Calculated properties

| Crystal | System | Method | Remark | Result |
|---|---|---|---|---|
| inward diffusion of H at the Ru(10-11) surface | the most weakly bound atom of an adsorbed layer of 10.6 H atoms/nm² (7 per cell), with the others left on the surface, from its most stable site up to 2.15 Å deep to that 2.15 to 4.3 Å deep, no tunneling | rev-vdW-DF2 + harmonic transition-state theory | not checked against measurements | log₁₀ k (T = 200 °C, k in s⁻¹) 5.1; log₁₀ k (T = 300 °C, k in s⁻¹) 6.5; log₁₀ k (T = 400 °C, k in s⁻¹) 7.5 |
| F in-diffusion at Si-terminated tetragonal WSi2(112) | the most weakly bound atom of an adsorbed layer of 4.8 F atoms/nm² (4 per cell), with the others left on the surface, from its most stable site on the surface to that up to 2.15 Å deep | rev-vdW-DF2 + harmonic transition-state theory | not checked against measurements; the saddle leads to a state with another adatom moved | log₁₀ k (T = 200 °C, k in s⁻¹) -40.4; log₁₀ k (T = 300 °C, k in s⁻¹) -31.3; log₁₀ k (T = 400 °C, k in s⁻¹) -24.9 |
| amorphous La2O3 | reaction La-O + NH3 → La-NH2 + H-O of one molecule with one La-O bond, at one 2.36 Å bond picked as typical, with the attacked La bonded to 6 O, and the leaving O to 4 La at angles of 100°, 120° and 133° to the bond | transition-state theory on r²SCAN+rVV10 | not checked against measurements; a learned potential made the glass; other bonds change too; the search is unsure in glasses with a metal; includes the molecule's move from another atom, where it may react more easily; the attacked bond doesn't fully break; a higher saddle may lie on the way; no tunnelling or back reaction | log₁₀ of the elementary-step rate constant in s⁻¹ once the molecule has reached the bond, at 400 °C 8.3; log₁₀ of the elementary-step rate constant in s⁻¹ once the molecule has reached the bond, at 900 °C 10.4 |
| amorphous Nb2O5 | reaction Nb-O + CH3OH → Nb-OCH3 + H-O of one molecule with one Nb-O bond, at one 3.39 Å bond picked for a low transition state, with the attacked Nb bonded to 5 O, and the leaving O to 2 Nb at angles of 113° and 134° to the bond | transition-state theory on r²SCAN+rVV10 | not checked against measurements; a learned potential made the glass; other bonds change too; the search is unsure in glasses with a metal; rough, as the saddle's unstable mode wasn't resolved; the attacked bond doesn't fully break; no tunnelling or back reaction | log₁₀ of the elementary-step rate constant in s⁻¹ once the molecule has reached the bond, at 400 °C 11.3; log₁₀ of the elementary-step rate constant in s⁻¹ once the molecule has reached the bond, at 900 °C 12.1 |
| Si30B8O72 glass (a borosilicate with cation ratio B:Si = 4:15) | reaction Si-O + H2 → Si-H + H-O of one molecule with one Si-O bond, at one 1.62 Å bond picked for a low transition state, with the attacked Si bonded to 4 O, and the leaving O to 1 B and 1 Si at an angle of 136° to the bond | transition-state theory on r²SCAN+rVV10 | not checked against measurements; the glass is a bond-switching model; may be several orders of magnitude too high; no tunnelling or back reaction | log₁₀ of the elementary-step rate constant in s⁻¹ once the molecule has reached the bond, at 25 °C -31.6; common logarithm of the rate per bond in s⁻¹ at sorption equilibrium with 1 bar of gas at 25 °C -33.1 |
| penetration of atomic fluorine into the silicon-terminated (110) surface of Mo3Si | the most weakly bound atom of an adsorbed layer of 10.3 F atoms/nm² (7 per cell), with the others left on the surface, from its most stable site on the surface to that up to 2.15 Å deep | r²SCAN+rVV10 + harmonic transition-state theory on rescaled rev-vdW-DF2 geometries and vibrations | not checked against measurements; metastable, as a structure with another adatom moved lies lower; the saddle leads to a state with another adatom moved | log₁₀ k (T = 200 °C, k in s⁻¹) -43.3; log₁₀ k (T = 300 °C, k in s⁻¹) -33.6; log₁₀ k (T = 400 °C, k in s⁻¹) -26.8 |
| O in-diffusion at the Mo/Si-terminated tetragonal MoSi2(110) surface | the most weakly bound atom of an adsorbed layer of 5.6 O atoms/nm² (3 per cell), with the others left on the surface, from its most stable site up to 2.15 Å deep to that 2.15 to 4.3 Å deep | rev-vdW-DF2 + harmonic transition-state theory | not checked against measurements; metastable, as a structure with another adatom moved lies lower | log₁₀ k (T = 200 °C, k in s⁻¹) -16.9; log₁₀ k (T = 300 °C, k in s⁻¹) -11.7; log₁₀ k (T = 400 °C, k in s⁻¹) -8.0 |
| out-diffusion of F at the C54-TiSi2(131) surface terminated by both Si and Ti | axes a < b < c, the most weakly bound atom of an adsorbed layer of 5.4 F atoms/nm² (4 per cell), with the others left on the surface, from its most stable site up to 2.15 Å deep to that on the surface | RPBE + harmonic transition-state theory on rescaled rev-vdW-DF2 geometries and vibrations | not checked against measurements; the saddle leads to a state with a displaced host atom | log₁₀ k (T = 200 °C, k in s⁻¹) 12.2; log₁₀ k (T = 300 °C, k in s⁻¹) 12.3; log₁₀ k (T = 400 °C, k in s⁻¹) 12.4 |
| amorphous GeSe2 network | reaction Ge-Se + NH3 → Ge-NH2 + H-Se of one molecule with one Ge-Se bond, at one 2.4 Å bond picked for a low product, with the attacked Ge bonded to 4 Se, and the leaving Se to 1 Se and 1 Ge at an angle of 108° to the bond | transition-state theory on r²SCAN+rVV10 | not checked against measurements; a learned potential made the glass; may be several orders of magnitude too high; the highest of 2 saddles; a higher saddle may lie on the way; no tunnelling or back reaction | log₁₀ of the elementary-step rate constant in s⁻¹ once the molecule has reached the bond, at 25 °C 8.6; common logarithm of the rate per bond in s⁻¹ at sorption equilibrium with 1 bar of gas at 25 °C -5.5 |
| amorphous MgSiO3 network | reaction Si-O + HBr → Si-Br + H-O of one molecule with one Si-O bond, at one 1.64 Å bond picked for a low transition state, with the attacked Si bonded to 4 O, and the leaving O to 2 Si and 1 Mg at angles of 124° and 130° to the bond | transition-state theory on r²SCAN+rVV10 | not checked against measurements; a learned potential made the glass; other bonds change too; the search is unsure in glasses with a metal; includes the molecule's move from another atom, where it may react more easily; rough, as the saddle's unstable mode wasn't resolved; no tunnelling or back reaction | log₁₀ of the elementary-step rate constant in s⁻¹ once the molecule has reached the bond, at 400 °C 5.1; log₁₀ of the elementary-step rate constant in s⁻¹ once the molecule has reached the bond, at 900 °C 8.3 |
| amorphous GeS2 network | reaction S-S + NH3 → S-NH2 + H-S of one molecule with one S-S bond, at one 2.06 Å bond picked as typical, with the attacked S bonded to 1 S and 1 Ge, and the leaving S to 1 S and 1 Ge at an angle of 94° to the bond | transition-state theory on r²SCAN+rVV10 | not checked against measurements; a learned potential made the glass; other bonds change too; may be several orders of magnitude too high; the highest of 2 saddles; includes the molecule's move from another atom, where it may react more easily; no tunnelling or back reaction | log₁₀ of the elementary-step rate constant in s⁻¹ once the molecule has reached the bond, at 25 °C -23.4 |
| amorphous Hf2Si2O5N2 network | reaction Hf-N + H2 → Hf-H + H-N of one molecule with one Hf-N bond, at one 2.22 Å bond picked as typical, with the attacked Hf bonded to 3 O and 4 N, and the leaving N to 4 Hf at angles of 94°, 112° and 113° to the bond | transition-state theory on r²SCAN+rVV10 | not checked against measurements; a learned potential made the glass; other bonds change too; the search is unsure in glasses with a metal; the attacked bond doesn't fully break; no tunnelling or back reaction | log₁₀ of the elementary-step rate constant in s⁻¹ once the molecule has reached the bond, at 400 °C -3.7; log₁₀ of the elementary-step rate constant in s⁻¹ once the molecule has reached the bond, at 900 °C 2.6 |
| amorphous Ta2O5 network | reaction Ta-O + CH3OH → Ta-OCH3 + H-O of one molecule with one Ta-O bond, at one 1.84 Å bond picked as typical, with the attacked Ta bonded to 6 O, and the leaving O to 2 Ta at an angle of 145° to the bond | transition-state theory on r²SCAN+rVV10 | not checked against measurements; a learned potential made the glass; other bonds change too; may be several orders of magnitude too high; the search is unsure in glasses with a metal; includes the molecule's move from another atom, where it may react more easily; rough, as the saddle's unstable mode wasn't resolved; the attacked bond doesn't fully break; a higher saddle may lie on the way; the search may have missed a lower form; no tunnelling or back reaction | log₁₀ of the elementary-step rate constant in s⁻¹ once the molecule has reached the bond, at 25 °C -10.5 |
| amorphous SrTiO3 network | reaction Ti-O + H2 → Ti-H + H-O of one molecule with one Ti-O bond, at one 1.8 Å bond picked as typical, with the attacked Ti bonded to 4 O, and the leaving O to 1 Ti and 4 Sr at angles of 83°, 86°, 106° and 120° to the bond | transition-state theory on r²SCAN+rVV10 | not checked against measurements; a learned potential made the glass; other bonds change too; the search is unsure in glasses with a metal; reducing the cations instead may be far more favourable; the attacked bond doesn't fully break; no tunnelling or back reaction | log₁₀ of the elementary-step rate constant in s⁻¹ once the molecule has reached the bond, at 400 °C -2.0; common logarithm of the rate per bond in s⁻¹ at sorption equilibrium with 1 bar of gas at 400 °C -6.9; log₁₀ of the elementary-step rate constant in s⁻¹ once the molecule has reached the bond, at 900 °C 3.9; common logarithm of the rate per bond in s⁻¹ at sorption equilibrium with 1 bar of gas at 900 °C -1.2 |
| inward diffusion of F at the stepped Ir(211) surface | the most weakly bound atom of an adsorbed layer of 9.6 F atoms/nm² (7 per cell), with the others left on the surface, from its most stable site up to 2.15 Å deep to that 2.15 to 4.3 Å deep | r²SCAN+rVV10 + harmonic transition-state theory on rescaled rev-vdW-DF2 geometries and vibrations | not checked against measurements; metastable, as a structure with a displaced host atom lies over 1 eV lower; a lower minimum on the outer side makes the barrier from there higher; the saddle leads to a state with a displaced host atom | log₁₀ k (T = 200 °C, k in s⁻¹) 2.0; log₁₀ k (T = 300 °C, k in s⁻¹) 4.0; log₁₀ k (T = 400 °C, k in s⁻¹) 5.3 |
| amorphous Zr2Al2O7 network | reaction Zr-O + H2 → Zr-H + H-O of one molecule with one Zr-O bond, at one 2.16 Å bond picked as typical, with the attacked Zr bonded to 6 O, and the leaving O to 1 Al and 2 Zr at angles of 117° and 125° to the bond | transition-state theory on r²SCAN+rVV10 | not checked against measurements; a learned potential made the glass; other bonds change too; may be several orders of magnitude too high; the search is unsure in glasses with a metal; the attacked bond doesn't fully break; no tunnelling or back reaction | log₁₀ of the elementary-step rate constant in s⁻¹ once the molecule has reached the bond, at 25 °C -14.1; common logarithm of the rate per bond in s⁻¹ at sorption equilibrium with 1 bar of gas at 25 °C -36.8 |
| densified amorphous SiO2 network | reaction Si-O + H2 → Si-H + H-O of one molecule with one Si-O bond, at one 1.61 Å bond picked as typical, with the attacked Si bonded to 4 O, and the leaving O to 2 Si at an angle of 142° to the bond | transition-state theory on r²SCAN+rVV10 | not checked against measurements; the glass is a bond-switching model; may be several orders of magnitude too high; no tunnelling or back reaction | log₁₀ of the elementary-step rate constant in s⁻¹ once the molecule has reached the bond, at 25 °C -36.0; common logarithm of the rate per bond in s⁻¹ at sorption equilibrium with 1 bar of gas at 25 °C -42.0 |
| migration of the C atom from a deeper site toward the Al-terminated (110) surface of Al3Ta | 1.4 C atoms/nm², from its most stable site up to 2.15 Å deep to that on the surface | rev-vdW-DF2 + harmonic transition-state theory | not checked against measurements | log₁₀ k (T = 200 °C, k in s⁻¹) -5.7; log₁₀ k (T = 300 °C, k in s⁻¹) -2.4; log₁₀ k (T = 400 °C, k in s⁻¹) -0.1 |
| penetration of atomic hydrogen into the silicon-terminated (011) surface of PtSi | axes b < a < c, the most weakly bound atom of an adsorbed layer of 10.1 H atoms/nm² (8 per cell), with the others left on the surface, from its most stable site up to 2.37 Å deep to that 2.37 to 4.73 Å deep, no tunneling | r²SCAN+rVV10 + harmonic transition-state theory on rescaled rev-vdW-DF2 geometries and vibrations | not checked against measurements | log₁₀ k (T = 200 °C, k in s⁻¹) 7.9; log₁₀ k (T = 300 °C, k in s⁻¹) 8.8; log₁₀ k (T = 400 °C, k in s⁻¹) 9.4 |
| a-SiCN:H with 21 at.% H (modeled as Si46N32C26H28) | reaction Si-N + HCl → Si-Cl + H-N of one molecule with one Si-N bond, at one 1.73 Å bond picked as typical, with the attacked Si bonded to 2 N and 2 C, and the leaving N to 3 Si at angles of 121° and 122° to the bond | transition-state theory on r²SCAN+rVV10 | not checked against measurements; the glass is a bond-switching model; this glass's gap and easiest reactions may be those of defects; may be several orders of magnitude too high; the attacked bond doesn't fully break; no tunnelling or back reaction | log₁₀ of the elementary-step rate constant in s⁻¹ once the molecule has reached the bond, at 25 °C -2.8; common logarithm of the rate per bond in s⁻¹ at sorption equilibrium with 1 bar of gas at 25 °C -28.0 |
| amorphous WO3 | reaction W-O + HBr → W-Br + H-O of one molecule with one W-O bond, at one 1.91 Å bond picked as typical, with the attacked W bonded to 5 O, and the leaving O to 2 W at an angle of 108° to the bond | transition-state theory on r²SCAN+rVV10 | not checked against measurements; a learned potential made the glass; its cells are open ones, with large voids; may be several orders of magnitude too high; the search is unsure in glasses with a metal; the attacked bond doesn't fully break; no tunnelling or back reaction | log₁₀ of the elementary-step rate constant in s⁻¹ once the molecule has reached the bond, at 25 °C 0.0; common logarithm of the rate per bond in s⁻¹ at sorption equilibrium with 1 bar of gas at 25 °C 0.0 |
| outward N diffusion at stepped Rh(211) | the most weakly bound atom of an adsorbed layer of 9.9 N atoms/nm² (7 per cell), with the others left on the surface, from its most stable site 2.15 to 4.3 Å deep to that up to 2.15 Å deep | RPBE + harmonic transition-state theory on rescaled rev-vdW-DF2 geometries and vibrations | not checked against measurements; metastable, as a structure with another adatom moved lies lower; a whole plane shifted sideways, so it may depend on the slab's size | log₁₀ k (T = 200 °C, k in s⁻¹) 4.9; log₁₀ k (T = 300 °C, k in s⁻¹) 6.3; log₁₀ k (T = 400 °C, k in s⁻¹) 7.3 |
| amorphous TiSi2O6 network | reaction Ti-O + NH3 → Ti-NH2 + H-O of one molecule with one Ti-O bond, at one 1.82 Å bond picked for a low transition state, with the attacked Ti bonded to 6 O, and the leaving O to 1 Si and 1 Ti at an angle of 140° to the bond | transition-state theory on r²SCAN+rVV10 | not checked against measurements; a learned potential made the glass; other bonds change too; the search is unsure in glasses with a metal; includes the molecule's move from another atom, where it may react more easily; the attacked bond doesn't fully break; no tunnelling or back reaction | log₁₀ of the elementary-step rate constant in s⁻¹ once the molecule has reached the bond, at 400 °C 4.5; log₁₀ of the elementary-step rate constant in s⁻¹ once the molecule has reached the bond, at 900 °C 7.8 |
| bridged organosilica glass (SiCOH) with 25% CH2 and 75% O bridges (simulated as Si32C16O48H32) | reaction Si-C + HBr → Si-Br + H-C of one molecule with one Si-C bond, at one 1.85 Å bond picked as typical, with the attacked Si bonded to 2 O and 2 C, and the leaving C to 2 H and 2 Si at angles of 109°, 109° and 110° to the bond | transition-state theory on r²SCAN+rVV10 | not checked against measurements; the glass is a bond-switching model; may be several orders of magnitude too high; no tunnelling or back reaction | log₁₀ of the elementary-step rate constant in s⁻¹ once the molecule has reached the bond, at 25 °C -7.7; common logarithm of the rate per bond in s⁻¹ at sorption equilibrium with 1 bar of gas at 25 °C -20.4 |
| outward diffusion of N at the Al-terminated NiAl(100) surface | 1.5 N atoms/nm², from its most stable site 2.15 to 4.3 Å deep to that up to 2.15 Å deep | r²SCAN+rVV10 + harmonic transition-state theory on rescaled rev-vdW-DF2 geometries and vibrations | not checked against measurements; run without spin, though it may be magnetic | log₁₀ k (T = 200 °C, k in s⁻¹) 8.2; log₁₀ k (T = 300 °C, k in s⁻¹) 9.0; log₁₀ k (T = 400 °C, k in s⁻¹) 9.6 |
| borophosphosilicate glass with three B and two P to 14 Si (modelled as Si28B6P4O75) | reaction B-O + HBr → B-Br + H-O of one molecule with one B-O bond, at one 1.36 Å bond picked as typical, with the attacked B bonded to 3 O, and the leaving O to 1 B and 1 Si at an angle of 137° to the bond | transition-state theory on r²SCAN+rVV10 | not checked against measurements; the glass is a bond-switching model; may be several orders of magnitude too high; the attacked bond doesn't fully break; no tunnelling or back reaction | log₁₀ of the elementary-step rate constant in s⁻¹ once the molecule has reached the bond, at 25 °C -3.9; common logarithm of the rate per bond in s⁻¹ at sorption equilibrium with 1 bar of gas at 25 °C -14.6 |
| amorphous ZnSnO3 network | reaction Zn-O + H2 → Zn-H + H-O of one molecule with one Zn-O bond, at one 1.99 Å bond picked as typical, with the attacked Zn bonded to 4 O, and the leaving O to 4 Zn at angles of 90°, 109° and 113° to the bond | transition-state theory on r²SCAN+rVV10 | not checked against measurements; a learned potential made the glass; other bonds change too; the search is unsure in glasses with a metal; reducing the cations instead may be far more favourable; includes the molecule's move from another atom, where it may react more easily; a higher saddle may lie on the way; no tunnelling or back reaction | log₁₀ of the elementary-step rate constant in s⁻¹ once the molecule has reached the bond, at 400 °C 9.7; log₁₀ of the elementary-step rate constant in s⁻¹ once the molecule has reached the bond, at 900 °C 11.2 |
| outward diffusion of H at the Al-terminated γ-TiAl(110) surface | indices of the four-atom cell, the most weakly bound atom of an adsorbed layer of 10.2 H atoms/nm² (7 per cell), with the others left on the surface, from its most stable site 2.15 to 5 Å deep to that up to 2.15 Å deep, no tunneling | r²SCAN+rVV10 + harmonic transition-state theory on rescaled rev-vdW-DF2 geometries and vibrations | not checked against measurements; the slab may have a lower magnetic state | log₁₀ k (T = 200 °C, k in s⁻¹) 5.9; log₁₀ k (T = 300 °C, k in s⁻¹) 7.1; log₁₀ k (T = 400 °C, k in s⁻¹) 8.0 |
| outward diffusive transport of F at the mixed Al–Co termination of CoAl(110) | the most weakly bound atom of an adsorbed layer of 4.4 F atoms/nm² (3 per cell), with the others left on the surface, from its most stable site up to 2.15 Å deep to that on the surface | r²SCAN+rVV10 + harmonic transition-state theory on rescaled rev-vdW-DF2 geometries and vibrations | not checked against measurements; the slab may have a lower magnetic state | log₁₀ k (T = 200 °C, k in s⁻¹) 11.8; log₁₀ k (T = 300 °C, k in s⁻¹) 12.0; log₁₀ k (T = 400 °C, k in s⁻¹) 12.2 |
| the gas-phase reaction CH3CH2NH2 → C2H4 + NH3 | - | transition-state theory on CCSD(T)//PBE0-D3(BJ) with Lindemann falloff | the same calculation in ωB97M-V missed its lab check on main-group rates | lg(k/s⁻¹) at 300 °C in 100 Pa of N2 -12.7 |
| inward diffusion of H at the ferromagnetic Ni(100) surface | 1.8 H atoms/nm², from its most stable site up to 2.15 Å deep to that 2.15 to 4.3 Å deep, no tunneling | rev-vdW-DF2 + harmonic transition-state theory | this method missed its lab check | log₁₀ k (T = 200 °C, k in s⁻¹) 8.7; log₁₀ k (T = 300 °C, k in s⁻¹) 9.5; log₁₀ k (T = 400 °C, k in s⁻¹) 10.0 |
| inward F diffusion step at the NiSi(010) surface terminated by Ni and Si | axes b < a < c, the most weakly bound atom of an adsorbed layer of 5.2 F atoms/nm² (3 per cell), with the others left on the surface, from its most stable site on the surface to that up to 2.15 Å deep | r²SCAN+rVV10 + harmonic transition-state theory on rescaled rev-vdW-DF2 geometries and vibrations | not checked against measurements; rough, as the saddle is mainly a motion of other atoms; the saddle leads to a state with a displaced host atom | log₁₀ k (T = 200 °C, k in s⁻¹) -31.5; log₁₀ k (T = 300 °C, k in s⁻¹) -23.8; log₁₀ k (T = 400 °C, k in s⁻¹) -18.4 |